Computed values

With r2SCAN+D4, we obtain for monoclinic MoO(OH)₂ (Cc) a cell volume per atom of 10.6 Å3/atom.
Calculations on RbMnZrF7 (Cmcm) with r2SCAN+U yield a ρ of 3.99 g cm⁻³ and an energy relative to the most stable decomposition products of -7 meV atom⁻¹.
With DFT-HSE06, we obtain for α-CsPbI3 (Pm-3m) a calculated E_g of 1.76 eV.
With r2SCAN+rVV10, we obtain for YAP (yttrium orthoaluminate) a magnetic moment of 0.00 μ_B/atom.
Calculations on tetragonal TiTaO₄ (I4₁md) with r2SCAN+U yield a calculated smallest direct gap of 1.26 eV.
Calculations on orthorhombic CoPt₃O₆ (Cmmm) with DFT-r2SCAN yield a cell volume per atom of 11.1 Å3/atom.
With r2SCAN+U, we obtain for Sr4Fe2Al2O11 (Cmmm) a cell volume per atom of 11.5 Å3/atom.
With r2SCAN+rVV10, we obtain for Cs3AgAu2Sb2 (C2/m) a cell volume per atom of 35.9 Å3/atom.
Calculations on monoclinic Mg₂V₂O₅ (C2/m) with r2SCAN+rVV10 yield a maximum local moment m_max of 1.45 μ_B, a saturation magnetization of 0.00 T and an E(lowest non-FM order) − E(FM) of -54 meV per magnetic atom.
Calculations on tetragonal KMgTlSb₂ (I4̄m2) with HSEsol yield a calculated E_g of 0.00 eV.
Calculations on tetragonal ZnGa₂GeAs₄ (I4̄) with DFT-r2SCAN yield a ρ of 5.29 g cm⁻³, an energy relative to the most stable decomposition products of 8 meV atom⁻¹ and an E_coh of 3.15 eV per atom.
When ZnWO4 (sanmartinite, P2/c) is measured, the formation enthalpy is -294.6 kcal/mol (298 K). Calculations on cubic zinc tungstate (F4̄3m) with DFT-r2SCAN yield a ΔH_f of -2.06 eV per atom.